Computed values

formula; system; functional; remark; initial mean ICOHP of intact Ga–As backbonds, surface Ga later bonded to 1 added Cl [eV]; post-modification mean ICOHP of surviving back bonds to As at surface Ga bonded to 1 added Cl [eV]
Cl-covered GaAs(110) at a coverage of 4.4 Cl atoms/nm², starting from the clean surface; 1.35 nm² cell; r2SCAN+rVV10; "a rebuilt layer, which a real surface needn't reach; from a provisional projection"; -5.17; -4.79